Computed values

We ran rev-vdW-DF2 on CHOH adsorbed on Ru(10-15) precovered with 1.2 chd per nm² (1.69 nm² cell, chd: 1,3-cyclohexadiene) (remark: this method missed its lab check on clean surfaces; the clean surface's cell may differ in width) and found that its change in adsorbate binding energy from the clean surface (positive = weakened, negative = strengthened) is -0.05 eV.
We ran rev-vdW-DF2 on SiH3SiH2SiH2 adsorbed on Si-terminated Mo3Si(110) precovered with 3.0 CO per nm² (1.35 nm² cell) (remark: this method missed its lab check on clean surfaces; an adsorbate has partly split) and found that its change in adsorbate binding energy from the clean surface (positive = weakened, negative = strengthened) is 0.07 eV.
We ran RPBE//rev-vdW-DF2 on CH3CH2OH adsorbed on Rh(111) precovered with 2.5 Me-amd per nm² (1.57 nm² cell, Me-amd: N,N'-dimethylacetamidinate) (remark: the same calculation in rev-vdW-DF2 missed its lab check on clean surfaces; the clean surface's cell may differ in width; it binds differently on the clean surface) and found that its change in adsorbate binding energy from the clean surface (positive = weakened, negative = strengthened) is 0.27 eV.
When HCO adsorbed on the Ir(111) surface with 1.9 preadsorbed acetylacetonate ligands per nm² (1.61 nm² cell, acac: acetylacetonate) is calculated with r2SCAN+rVV10//rev-vdW-DF2 (remark: the same calculation in rev-vdW-DF2 missed its lab check on clean surfaces; the clean surface's cell may differ in width), the change in adsorbate binding energy from the clean surface (positive = weakened, negative = strengthened) is 0.02 eV.
We ran r2SCAN+rVV10//rev-vdW-DF2 on SiH3 adsorbed on Si-terminated tetragonal WSi2(112) precovered with 7.2 Si per nm² (1.24 nm² cell) (remark: the same calculation in rev-vdW-DF2 missed its lab check on clean surfaces; the surface itself rearranges; an adsorbed state may be short-lived) and found that its change in adsorbate binding energy from the clean surface (positive = weakened, negative = strengthened) is 0.08 eV.
When Ru(C6H6)(chd) adsorbed on Al-terminated RuAl(100) precovered with 16.1 H per nm² (1.61 nm² cell, chd: 1,3-cyclohexadiene) is calculated with RPBE//rev-vdW-DF2 (remark: the same calculation in rev-vdW-DF2 missed its lab check on clean surfaces; it binds differently on the clean surface), the change in adsorbate binding energy from the clean surface (positive = weakened, negative = strengthened) is -0.29 eV.
When Ti(N(CH3)2) adsorbed on Al-terminated Al3Ti(110) precovered with 8.6 C per nm² (surface cell area 1.4 nm²) is calculated with RPBE//rev-vdW-DF2 (remark: the same calculation in rev-vdW-DF2 missed its lab check on clean surfaces; the surface itself rearranges; the layer rearranges into a lower form than its reference; the program warned about an electronic state; the layer has a lower arrangement that the search missed; may include a further rebuilding of the surface), the change in adsorbate binding energy from the clean surface (positive = weakened, negative = strengthened) is -1.86 eV.
We ran RPBE//rev-vdW-DF2 on Ni(CH2CHCH2)Cp adsorbed on Ni/Si-terminated NiSi(111) precovered with 7.8 Ni per nm² (surface cell area 1.16 nm²) (remark: the same calculation in rev-vdW-DF2 missed its lab check on clean surfaces; it binds differently on the clean surface) and found that its change in adsorbate binding energy from the clean surface (positive = weakened, negative = strengthened) is -0.95 eV.
We ran RPBE//rev-vdW-DF2 on Co(CO)3(NO) adsorbed on the Si-terminated CoSi2(111) surface pre-covered by 5.4 Co nm⁻² (surface cell area 1.12 nm²) (remark: the same calculation in rev-vdW-DF2 missed its lab check on clean surfaces; an adsorbed state may be short-lived; it may split as it lands; it binds differently on the clean surface) and found that its change in adsorbate binding energy from the clean surface (positive = weakened, negative = strengthened) is -1.45 eV.
When Al(CH3)2Cl on θ-CuAl2(001), Al-terminated, precovered with dmap at 2.2 nm⁻² (1.83 nm² cell, dmap: 1-dimethylamino-2-propoxide) is calculated with rev-vdW-DF2 (remark: this method missed its lab check on clean surfaces; the surface itself rearranges; the clean surface's cell may differ in width; it binds differently on the clean surface), the change in adsorbate binding energy from the clean surface (positive = weakened, negative = strengthened) is -0.01 eV.
When HI adsorbed on Mo(110) precovered with 1.7 C6H6 per nm² (1.75 nm² cell) is calculated with r2SCAN+rVV10//rev-vdW-DF2 (remark: the same calculation in rev-vdW-DF2 missed its lab check on clean surfaces; an adsorbed state may be short-lived; the clean surface's cell may differ in width), the change in adsorbate binding energy from the clean surface (positive = weakened, negative = strengthened) is 0.03 eV.
We ran optB88-vdW//rev-vdW-DF2 on CH3 adsorbed on Si-terminated tetragonal MoSi2(112) precovered with 3.6 (Cp) per nm² (surface cell area 1.65 nm²) (remark: the same calculation in rev-vdW-DF2 missed its lab check on clean surfaces; the search may have missed a lower arrangement of the layer; the clean surface's cell may differ in width) and found that its change in adsorbate binding energy from the clean surface (positive = weakened, negative = strengthened) is 0.50 eV.
We ran RPBE//rev-vdW-DF2 on SiH3SiH2SiH2 adsorbed on the Si-terminated (10-12) face of NbSi2 after preadsorption of 7.8 CH3O species per nm² (surface cell area 1.53 nm²) (remark: the same calculation in rev-vdW-DF2 missed its lab check on clean surfaces; the surface itself rearranges; the layer rearranges into a higher form than its reference, and a lower one may exist; an adsorbed state may be short-lived) and found that its change in adsorbate binding energy from the clean surface (positive = weakened, negative = strengthened) is 2.37 eV.
We ran r2SCAN+rVV10//rev-vdW-DF2 on Si2H6 on Si-terminated TaSi2(10-12) with 11.8 preadsorbed Si atoms per nm² (surface cell area 1.53 nm²) (remark: the same calculation in rev-vdW-DF2 missed its lab check on clean surfaces; an adsorbate has partly split; it may split as it lands; it binds differently on the clean surface) and found that its change in adsorbate binding energy from the clean surface (positive = weakened, negative = strengthened) is 1.14 eV.
We ran optB88-vdW//rev-vdW-DF2 on SiHCl2/RhSi(011) (MnP-type, b < a < c setting, Si-terminated) with 12.6 Si/nm² preadsorbed (surface cell area 1.58 nm²) (remark: the same calculation in rev-vdW-DF2 missed its lab check on clean surfaces; an adsorbed state may be short-lived; the search may have missed a lower arrangement of the layer) and found that its change in adsorbate binding energy from the clean surface (positive = weakened, negative = strengthened) is 0.48 eV.
We ran optB88-vdW//rev-vdW-DF2 on Al(CH3)2Cl adsorbed on the Al-terminated Al3Ta(110) surface pre-covered by 7.2 Br nm⁻² (surface cell area 1.4 nm²) (remark: the same calculation in rev-vdW-DF2 missed its lab check on clean surfaces; the surface itself rearranges; the layer rearranges into a lower form than its reference; may include a further rebuilding of the surface; it binds differently on the clean surface) and found that its change in adsorbate binding energy from the clean surface (positive = weakened, negative = strengthened) is 0.80 eV.